Computed values

Formula, Method, Remark, Barrier height Φ_Bp [eV]
NbPt/amorphous Al2O3, r2SCAN with HSE06 band edges, a learned potential made the glass; doubtful, 3.96
rhombohedral Ge4As2Te7(0001) contacted by tetragonal TiAl(101), r2SCAN+rVV10 with HSE06 band edges, this method failed a lab check: a barrier's change between two metals on one substrate, 0.108